| compound | space group | measured | functional | result |
|---|---|---|---|---|
| K2Na6Ni3Ga4 | P-3m1 | - | DFT-r2SCAN | volumetric mass density 2.44 g/cm^3; energy relative to competing phases 58 meV/atom; cohesive energy E_c 2.37 eV/atom; electronic density of states at the Fermi level N(E_F) 0.47 per eV per atom |
| AuSbI₂Br₂ | C2 | - | DFT-r2SCAN | magnetic moment per atom 0.0 μB/atom |
| BeICl | Ima2 | - | DFT-HSE06 | computed smallest direct band-gap energy E_g,dir 5.66 eV |
| PdBaS₂ | Cmcm | - | DFT-r2SCAN | magnetic moment per atom 0.0 μB/atom |
| Ag₅Yb | F-43m | - | DFT-r2SCAN | E-modulus 71 GPa |
| Nb₂N (diniobium nitride) | Pnnm | Nb2N (phase not stated): formation enthalpy -246.9 kJ/mol (298 K) | DFT-r2SCAN | ΔE_f -1.0 eV/atom |
| Sc2B3 | R-3m | - | DFT-r2SCAN | rms Fermi velocity 4.28 10⁵ m/s; plasma frequency anisotropy ω_p,mid/ω_p,min 1.4 |
| Ti₂CH | R-3m | - | PBEsol, fully quasi-harmonic | fully quasi-harmonic average linear thermal expansivity at 300 K using the PBEsol functional 5.4 ppm/°C |